Calculated properties

We ran rev-vdW-DF2 on an ordered monolayer of the alkyne C20H38 (R-C≡CH → RCC* + ½ H2, R = octadecyl) on pristine (100) facet of Cu (4.51 molecules per nm², 2 per cell) (remark: this kind of calculation missed its lab check; such changes were mostly too negative) and found that its change in work function on coating is -1.75 eV.